Calculated properties

* non-crystalline SiBCN with 8 atom % H (represented by Si28B24N54C8H10), reaction Si-C + NH3 → Si-NH2 + H-C of one molecule with one Si-C bond, minimum from a search over such bonds: PBE0-D3(BJ) on r2SCAN+rVV10 geometries (remark: barely checked against measurements; the glass is a bond-switching model; this glass's gap and easiest reactions may be those of defects; probably about 0.2 eV too low, to judge by coupled cluster on molecules; the attacked bond doesn't fully break) transition-state energy (relative to the free gas and the empty glass) -0.50 eV
* P42/mnm SnO2 with [Ti_Sn] = 1.1×10²¹ cm⁻³ (4.17% of Sn sites), periodically doped with neutral impurities, r2SCAN cell parameters from before doping, excluding SOC: TASK on r2SCAN geometries (remark: not checked against measurements) mean energy of the lowest Ti d level in the conduction band (above the valence band edge) 3.38 eV, bottom of the lowest Ti d level in the conduction band (above the valence band edge) 3.35 eV, top of the lowest Ti d level in the conduction band (above the valence band edge) 3.39 eV, filling of the lowest Ti d level in the conduction band 0.0 %, share on Ti of the lowest Ti d level in the conduction band 84 %
* pristine (100) surface of TiN, reaction [C6H5N]H* + MoCp2H2 → [C6H5N]MoH(C5H5)2* + H2 (MoCp2H2 = bis(cyclopentadienyl)dihydridomolybdenum) at a full inhibitor layer of aniline (bound by aniline → C6H6N* + ½ H2; 4.5 per nm²), less one molecule per cell,, lateral cell area 1.78 nm², under 10 Pa of gas: transition-state theory on r2SCAN+rVV10 (remark: not checked against measurements; a higher saddle may lie on the way; a spectator ligand has slipped on or left its metal; an unconfirmed saddle; with estimated vibrations) Arrhenius activation energy of the reaction from the adsorbed state (250 °C) 3.59 eV, log10 of the prefactor of the reaction from the adsorbed state in s⁻¹ (250 °C) 12.3, log10 of the rate constant of the reaction from the adsorbed state in s⁻¹ (250 °C) -22.3, log10 of the reaction probability per collision (250 °C) -35.5
* antipolar Pbca polymorph of HfO2 containing 6.25% vanadium in its cation sublattice and 3.12% nitrogen in its anion sublattice, fully relaxed Hf30V2O62N2 supercell, one special quasi-random structure: LDA (remark: not checked against measurements) energy relative to the polar Pca21 phase -13.7 meV per formula unit
* orthorhombic TiSi2 (titanium disilicide) in Fddd, free-standing (010) nanofilm (thickness 1.24 nm), a < b < c, 18 atomic layers thick, both surfaces Si-terminated, cut 0.72 Å above the next Ti plane: r²SCAN (remark: this method missed its lab check on elements' work functions) work function 4.52 eV
* InGaZnO4 in the amorphous state, In atom (bonded to 6 O; 3.88 Å from the defect) at an O vacancy holding one H (charge +1; as H on metal; the missing O was bonded to 2 Ga and 1 Zn; nearest metals Ga at 1.8 Å, Zn at 1.8 Å, Ga at 2.9 Å, Zn at 3.8 Å and Ga at 3.9 Å): LAK on r2SCAN geometries (remark: such values missed their lab check, which had only other elements; a learned potential made the glass) quadrupole coupling C_Q of ¹¹⁵In -226 MHz
* dissociation of Ta(CH3CH(CH2)CH3)Br4* into Ta(CH3C(CH2)CH3)Br4* and H* on Al-terminated Al3Ta(110): RPBE//rev-vdW-DF2 (remark: this method puts whole depositions too far uphill) reaction energy (each species adsorbed separately) 0.96 eV
* gas-phase silylation reaction Zn(C2H5)2 + SiH4 → Zn(C2H5)(SiH3) + C2H6: ωB97X-D3(BJ) Zn-C distance (reacting bond in the first reactant) 1.96 Å, Zn-C Mayer bond order (reacting bond in the first reactant) 0.97, Hirshfeld charge on the Zn in the first reactant 0.48 e, H-Si distance (reacting bond in the second reactant) 1.48 Å, H-Si Mayer bond order (reacting bond in the second reactant) 0.96
* unsupported (010) nanosheet comprising 2 cationic layers of m-Hf0.5Zr0.5O2 (P21/c), layered order with Hf and Zr each on every other plane, no surface passivation: r2SCAN+rVV10 (remark: not checked against measurements; it may have no barrier to the lower form; only metastable) spacing between cation layers 1 and 2 (counted from the face with the higher vacuum level) 2.584 Å
* clean Co(0001), reaction [C6H5N]H* + CoCp2 → [C6H5N]Co(C5H5)* + CpH (CoCp2 = bis(cyclopentadienyl)cobalt) at a full inhibitor layer of aniline (bound by aniline → C6H6N* + ½ H2; 2.0 per nm²), in-plane cell area 1.47 nm²: rev-vdW-DF2//r2SCAN+rVV10 (remark: not checked against measurements) reaction energy (from the separated reactants to the separated products) 0.02 eV
* diamond (carbon), substitutional Mo atom (MoC), net magnetization 1 μB (q = +1), 2 μB (q = 0): HSE mass-weighted displacement ΔQ between the charge states (+1/0) 0.42 amu^½ Å, largest displacement of an atom between the charge states (+1/0) 0.04 Å
* monoclinic hafnia in P21/c, P at the O position (PO), at the O site with 4 Hf neighbors (average distance 2.20 Å), spin moment 1 μB in the +4 charge state and 0 μB in the +3 charge state: HISS (remark: it has rearranged away from the named sites; one charge is never the lowest (negative U); an unsure charge correction; such values missed their lab check) vertical emission energy if radiative (electron capture at charge +4) 3.30 eV, vertical photoionization energy (electron release from charge +3) 5.37 eV